Compound; Symmetry; Functional; Remark; Magnetic moment per atom [μ_B/atom]
Ag₂TcI₆; R3̄; HSE06+D3; -; 0.0
CsDySe₂; P6₃/mmc; r2SCAN+rVV10; 4f moments left out; 0.0
Cs₂Cu₂TiTe₄; P4₂/mcm; DFT (PBE); -; 0.0
ScMn₆Ga₂Ge₄; P6/mmm; DFT (r2SCAN); the magnetic order is undecided; 1.1
SrZn₂Ge₂; P3̄m1; DFT (r2SCAN); -; 0.0
LiOH·2H2O; P4mm; r2SCAN+rVV10; -; 0.0
Cr₂O₃F; P2₁; r2SCAN+U; -; 0.8
CaZnSn; P6₃mc; DFT (PBE); -; 0.0